Task: estimate the HISS result for the point defect C_{O} in m-hafnia (on the O site with 4 Hf neighbours at a mean 2.20 Å, net spin 1 μB at charge -1 and 0 μB at charge -2) (remark: one charge is never the lowest (negative U); such barriers missed their lab check, and real ones can be far lower).
Answer: classical electron trapping barrier from configuration-coordinate potential energy curves, defect charge -1 before capture 0.85 eV and Marcus barrier for electron capture in charge state -1 0.82 eV

Q: What does r2SCAN give for the point defect C_{i} in zinc-blende SiGe [F-43m] (an ordered alloy, net spin 0 μB at charge 0 and 1 μB at charge -1) (remark: from an extrapolated curve; such barriers missed their lab check, and real ones can be far lower)?
A: The classical barrier for hole capture at charge state -1 (configuration-coordinate diagram) is 0.37 eV.

Q: What does DD-r²SCAN give for N on Si's site in diamond cubic Si [Fd-3m] (net spin 0 μB at charge +1 and 1 μB at charge 0) (remark: the carrier changes its orbital on the way; such barriers missed their lab check, and real ones can be far lower)?
A: The classical barrier for hole capture at charge state 0 (configuration-coordinate diagram) is 0.02 eV and the Marcus-theory energy barrier to hole capture, initial charge 0 is 0.00 eV.

Task: estimate the HSE06 result for a technetium atom occupying a gallium lattice site in InGaZnO4 (indium gallium zinc oxide) [P2/m, monoclinic] (ordered-cation model, N↑ − N↓ equivalent to 2 μB at q = +2 and 3 μB at q = +1) (remark: such barriers missed their lab check, and real ones can be far lower).
Answer: classical barrier for hole capture at charge state +1 (configuration-coordinate diagram) 0.12 eV

Q: What does r2SCAN give for the point defect Cu_{Si} in alpha-quartz silicon dioxide (net spin 4 μB at charge +1 and 3 μB at charge 0) (remark: the same atoms are lower as another defect; one charge would lose its carrier to a band; from an extrapolated curve; such barriers missed their lab check, and real ones can be far lower)?
A: The classical barrier for hole capture at charge state 0 (configuration-coordinate diagram) is 0.16 eV and the Marcus-theory energy barrier to hole capture, initial charge 0 is 0.17 eV.

Q: What does HISS give for a nearest-neighbor H_{i}–O_{i} pair in beta-silicon nitride (net spin 1 μB at charge 0 and 0 μB at charge -1, in a metastable form at charge -1) (remark: one charge is never the lowest (negative U); from an extrapolated curve; such barriers missed their lab check, and real ones can be far lower)?
A: The classical barrier for hole capture at charge state -1 (configuration-coordinate diagram) is 0.06 eV.

Task: estimate the HSE06 result for the point defect H_{i} in hexagonal lanthana (net spin 0 μB at charge +1 and 1 μB at charge 0) (remark: one charge is never the lowest (negative U); from an extrapolated curve; such barriers missed their lab check, and real ones can be far lower).
Answer: classical electron trapping barrier from configuration-coordinate potential energy curves, defect charge +1 before capture 0.05 eV and Marcus barrier for electron capture in charge state +1 0.06 eV

Q: What does HSE06 give for the point defect Co_{Ga} in GaN (gallium(III) nitride) (net spin 5 μB at charge +1 and 4 μB at charge 0) (remark: such barriers missed their lab check, and real ones can be far lower)?
A: The classical barrier for hole capture at charge state 0 (configuration-coordinate diagram) is 0.06 eV and the Marcus-theory energy barrier to hole capture, initial charge 0 is 0.06 eV.

Task: estimate the DD-r²SCAN result for the point defect Bi_{In} in cubic indium(III) oxide (on the In site with 6 O neighbours at a mean 2.19 Å, net spin 1 μB at charge +1 and 0 μB at charge 0) (remark: from an extrapolated curve; such barriers missed their lab check, and real ones can be far lower).
Answer: classical electron trapping barrier from configuration-coordinate potential energy curves, defect charge +1 before capture 0.09 eV

Q: What does DD-r²SCAN give for the point defect Cu_{Si} in 4H-silicon carbide [P63mc] (on the hexagonal site of Si, net spin 2 μB at charge +1 and 3 μB at charge 0) (remark: the spin is unsure; such barriers missed their lab check, and real ones can be far lower)?
A: The classical barrier for hole capture at charge state 0 (configuration-coordinate diagram) is 0.00 eV and the Marcus-theory energy barrier to hole capture, initial charge 0 is 0.00 eV.

Q: What does DD-r²SCAN give for the point defect H_{i} in HfZrO4 (HZO) [Pc] (net spin 0 μB at charge +1 and 1 μB at charge 0) (remark: one charge is never the lowest (negative U); from an extrapolated curve; such barriers missed their lab check, and real ones can be far lower)?
A: The classical electron trapping barrier from configuration-coordinate potential energy curves, defect charge +1 before capture is 0.03 eV and the Marcus barrier for electron capture in charge state +1 is 0.05 eV.

Task: estimate the r2SCAN result for Se on O's site in α-Al2O3 [R-3c] (net spin 1 μB at charge +1 and 0 μB at charge 0) (remark: one charge is never the lowest (negative U); such barriers missed their lab check, and real ones can be far lower).
Answer: classical barrier for hole capture at charge state 0 (configuration-coordinate diagram) 0.10 eV and Marcus-theory energy barrier to hole capture, initial charge 0 0.07 eV